Simulation summary

Task: estimate the r2SCAN result for amorphous gallium zinc oxide (5:1 Ga:Zn) with one O replaced by N (charge 0, with N bonded to Ga at 1.91 Å, Ga at 1.96 Å, Zn at 1.97 Å, Zn at 2.18 Å) (remark: a learned potential made the glass).
Answer: Bader charge on that N atom -1.25 e

Q: What does r2SCAN give for one N atom replacing one O atom in amorphous In-Ga-Zn oxide (In:Ga:Zn atomic ratio 2:1:2) (charge 0, with N bonded to Zn at 1.90 Å, Ga at 1.90 Å, Zn at 1.91 Å) (remark: a learned potential made the glass)?
A: The Bader charge on that N atom is -1.18 e.